Computed values

formula & space group & system & method & remark & result \\
\hline
Ca$_{2}$In$_{3}$ & Fdd2 & Zn atom occupying an In lattice site ($\mathrm{Zn_{In}}$) (site 1 of 2), site fraction 1/18 & r2SCAN+SOC & doubtful: it includes the strain energy of another functional's geometry & substitution energy 0.62 eV \\
(101) TaIr$_{4}$Al$_{5}$ surface & P4/mmm & thickness t = 8.7 Å & SCAN+rVV10 & - & E$_{vac}$ − E$_{F}$ 4.32 eV \\
Ruddlesden-Popper Ba$_{2}$SnO$_{4}$ & - & C atom occupying an O lattice site ($\mathrm{C_{O}}$) (next to 1 Sn), site fraction 1/20 & r2SCAN+rVV10 & - & net μ$_{spin}$ per cell 2 Bohr magnetons; largest on-site spin moment 1.208 Bohr magnetons \\
HfNb$_{2}$MoC$_{4}$ & C2/m & - & hybrid DFT (HSE06) & - & DOS near E$_{F}$ (about ±0.2 eV) 0.330 states/eV per atom \\
Y2ZnIn & Fm-3m & (110) surface, 10.3 Å film & hybrid DFT (HSE06) & - & E$_{vac}$ − E$_{F}$ 3.72 eV \\
ScCoPdZn & F-43m & neutral Sc vacancy, 32-atom cell, from the pure elements & DFT (r2SCAN) & - & formation energy E$_{f}$ 3.19 eV \\
HfTa$_{2}$AlC$_{2}$ & P6$_{3}$/mmc & Ge atom occupying a C lattice site ($\mathrm{Ge_{C}}$), site fraction 1/16 & DFT (r2SCAN) & - & DOS near E$_{F}$ (about ±0.4 eV) 0.270 states/eV per atom \\
CaPt2AlSi & P4/nmm & neutral Pt vacancy (4-fold site), 30-atom cell & DFT (r2SCAN) & - & average outward movement of the atoms coordinating the defect site -0.060 Å; displacement d$_{max}$ of the most displaced host atom 0.091 Å \\
(101) TaPt surface & P4/mmm & thickness t = 13.8 Å & DFT (r2SCAN) & - & DOS near E$_{F}$ (about ±0.2 eV) 0.635 states/eV per atom \\
Sr$_{5}$Ca & Pmmn & - & rev-vdW-DF2 & - & calculated electronic band gap 0.00 eV \\
MnPd4 & I4/m & (001) surface, 5.9 Å film & DFT-PBEsol & not the ground state & surface energy per unit area 1.87 J m⁻² \\
(100) YNbN$_{2}$ surface & Pnma & thickness t = 8.4 Å & hybrid DFT (HSE06) & doubtful: this k-mesh is coarse for a metal & conduction band minimum below the vacuum level 3.63 eV \\
HgMgSe$_{2}$ & I$\bar{4}$2d & - & DFT-PBEsol & - & theoretical density 5.779 g cm⁻³; mean NN distance 2.592 Å; a 6.011 Å; c lattice constant 12.18 Å; mean separation ⟨d⟩ between magnesium and its 4 closest neighbors 2.570 Å \\
SrRh$_{4}$Si$_{3}$ & P4/mmm & neutral Si monovacancy ($\mathrm{V_{Si}}$) (8-fold site), 32 atoms per supercell & DFT-PBEsol & - & DOS near E$_{F}$ (about ±0.4 eV) 0.468 states/eV per atom \\
Sc$_{4}$SnBi & Imma & - & DFT (r2SCAN) & - & mean separation ⟨d⟩ between bismuth and its 9 closest neighbors 3.079 Å \\
Cd$_{2}$SnSe$_{4}$ & I$\bar{4}$2m & Sb atom occupying a Se lattice site ($\mathrm{Sb_{Se}}$), site fraction 1/20 & DFT-PBEsol & - & substitution energy 1.72 eV \\